Calculated properties

short-circuited TiN(111)/Hf0.5Zr0.5O2(001)/TiN(111) capacitor with a polar Pca2_1 film and Ti-terminated electrodes, 8 cation planes thick, ordered alloy, rock-salt TiN strained to fit the film, single domain, polarization counted from cubic fluorite, with Ge in place of all the outermost cations at its top interface, polarized toward the top interface, planes counted from the interface that the polarization points away from by r²SCAN+rVV10 (remark: not checked against measurements; an interface reacted) → average cation charge from Bader analysis in cation layer 7 2.66 e, average cation charge from Bader analysis in cation layer 8 0.85 e